| Compound | Symmetry | Case | Functional | Remark | Result |
|---|---|---|---|---|---|
| Cu(111)/cubic LaAlO₃(110) interface, coincidence cell 2 | - | - | r2SCAN+rVV10 | this method failed a lab check: work of separation | work of separation 1.12 J/m² |
| Nb₃S₄(10-10)/Au(110) interface | - | - | r2SCAN+rVV10 | - | work of separation 1.54 J/m²; shortest distance across 2.52 Å; contact potential -1.43 eV |
| CaSnF₄ | P4/mmm | - | DFT-r2SCAN | - | net magnetic moment 0.0 μB per atom |
| monolayer SnS2 on Rh(100) | - | - | r2SCAN+rVV10 | the sheet didn't stay whole | unrelaxed work of separation 7.26 J/m²; spacing 1.44 Å; work function of the contact 5.22 eV; change of vacuum level on adding the sheet 0.465 eV |
| Fm-3m CaO(100) on Pnma NaMgF3(010), fit 2 | - | - | r2SCAN+rVV10 with HSE06 band edges | - | valence offset (film less substrate) 3.27 eV; conduction offset (film less substrate) -1.03 eV |
| vertical phosphorene/CdI₂ heterostructure of monolayers | - | - | r2SCAN+rVV10 with HSE06 band edges | this method failed a lab check: barrier for holes | hole barrier from the lower sheet into the upper -1.28 eV |
| Fm-3m TiC(100) on Fm-3m MgO(100) | - | - | r2SCAN+rVV10 | - | shortest distance across 2.25 Å; interface dipole 1.54 eV |
| CaTi₂O₄(001)/LiPd(10-10) interface | - | - | r2SCAN+rVV10 | - | shortest distance across 1.88 Å; contact potential -1.70 eV |
| film of GaSi on ZrO₂ | - | - | r2SCAN with HSE06 band edges | a learned potential made the glass; doubtful | hole barrier 4.01 eV |
| MnNi7As2 | I4/mmm | (103) surface | DFT-r2SCAN | - | surface energy 1.4 J/m² |
| RuO₂(110)/Rb₂PtS₂(011) Schottky contact | - | - | r2SCAN+rVV10 with HSE06 band edges | this method failed a lab check: a barrier's change between two metals on one substrate | electron barrier 1.86 eV; hole barrier 0.546 eV |
| Sr₂B₂O₅(001) covered by PbSe(110) | - | - | r2SCAN+rVV10 with HSE06 band edges | - | valence offset (film less substrate) 3.01 eV; conduction offset (film less substrate) -2.85 eV |
| Cr(110) in contact with rock salt-structured KCl(001) | - | - | r2SCAN+rVV10 with HSE06 band edges | - | electron barrier 1.53 eV |
| NaBr(100)/BaZrN₂(001) interface, coincidence cell 2 | - | - | r2SCAN+rVV10 | - | work of separation 0.295 J/m²; shortest distance across 2.50 Å; interface dipole 0.610 eV |
| BaSn0.5Ti0.5O3/KTaO3 on GdScO3(001) | - | - | a dielectric-dependent hybrid with spin–orbit coupling | - | hole barrier from the first layer into the second -0.0726 eV; theoretical first layer's gap 5.11 eV; theoretical second layer's gap 3.80 eV |
| I41/a SrAu2O4(110) on I-42d CuGaSe2(110) | - | - | r2SCAN+rVV10 | - | work of separation 1.57 J/m²; shortest distance across 1.83 Å; interface dipole -0.613 eV |
| TiO₂(100) (P4₂/mnm) covered by La₂Hf₂O₇(110) | - | - | r2SCAN+rVV10 with HSE06 band edges | - | valence offset (film less substrate) -0.0785 eV; conduction offset (film less substrate) 2.45 eV |
| Ni₂In₃(0001)/Y₂C(0001) interface | - | - | r2SCAN+rVV10 | - | work of separation 2.40 J/m²; shortest distance across 3.00 Å; contact potential 0.0990 eV |
| vertical MoSeTe/MgAl₂S₄ heterostructure of monolayers | - | - | r2SCAN+rVV10 with HSE06 band edges | - | electron barrier from the lower sheet into the upper -0.454 eV |
| vertical BiITe/PbFI heterostructure of monolayers | - | - | r2SCAN+rVV10 | - | binding energy 10.2 meV/Å²; spacing 3.81 Å; interface dipole 0.0683 eV |
| F-43m AlSb(110) on Pnma CaTiO3(001), fit 2 | - | - | r2SCAN+rVV10 with HSE06 band edges | - | valence offset (film less substrate) 3.62 eV; conduction offset (film less substrate) 1.25 eV |
| Sc₆N₅ | C2/m | - | DFT-r2SCAN | - | net magnetic moment 0.0 μB per atom |
| Mg(0001)/Al₂TiO₅(010) Schottky contact | - | - | r2SCAN+rVV10 with HSE06 band edges | this method failed a lab check: a barrier's change between two metals on one substrate | electron barrier 0.443 eV; hole barrier 4.28 eV |
| WSe₂(0001) covered by As₂Se₃(010), coincidence cell 2 | - | - | r2SCAN+rVV10 with HSE06 band edges | - | valence offset (film less substrate) -0.494 eV; conduction offset (film less substrate) 0.0556 eV |
| F-43m GaP(110) on R-3m B6As(10-11) | - | - | r2SCAN+rVV10 with HSE06 band edges | - | valence offset (film less substrate) 0.750 eV; conduction offset (film less substrate) -0.429 eV |
| Ge₃AsP₂ | C2/m | - | DD-r2SCANH with spin-orbit coupling | - | theoretical band gap 1.1 eV |
| Pt₂Te₃(0001)/Li₂ZrF₆(10-10) Schottky contact | - | - | r2SCAN+rVV10 with HSE06 band edges | this method failed a lab check: a barrier's change between two metals on one substrate | electron barrier 2.99 eV; hole barrier 5.99 eV |
| InI(001) covered by cubic ZrO₂(111) | - | - | r2SCAN+rVV10 with HSE06 band edges | - | valence offset (film less substrate) -3.06 eV; conduction offset (film less substrate) 0.517 eV |
| TiSi(210)/BaTe(100) interface | - | - | r2SCAN+rVV10 | - | shortest distance across 2.95 Å; interface dipole 1.15 eV |
| LiPb(11-20)/SrIn₂P₂(10-10) interface, coincidence cell 4 | - | - | r2SCAN+rVV10 | this method failed a lab check: work of separation | work of separation 0.535 J/m² |
| InP₁₋ₓSbₓ (x = 0.1875)/InP heterojunction, (001) orientation, at the in-plane lattice constant of InP₀.₈₁₂₅Sb₀.₁₈₇₅ | - | - | HSE06 with spin–orbit coupling | - | electron barrier from the first layer into the second 0.0651 eV; hole barrier from the first layer into the second 0.287 eV; theoretical first layer's gap 0.810 eV; theoretical second layer's gap 1.16 eV |
| WN(10-10)/Ag₂SiS₃(001) interface | - | - | r2SCAN+rVV10 | - | shortest distance across 2.46 Å; interface dipole -0.255 eV |